DFT results

formula, space group, system, functional, result
MnCoNa2O4, "P2/c, No. 13", -, PBE+U, "theoretical gap between filled and empty bands at the mesh's k-points, which can be wider than the band gap (0 if under 0.1 eV) 1.09 eV"
ordered In0.5Al1.5O3, "R3, No. 146", +2.4% biaxial strain in the (0001) plane, MACE-MPA-0 (machine-learned potential), "energy relative to the unstrained cell 15.77 meV/atom; mean in-plane stress, positive in tension 10.40 GPa"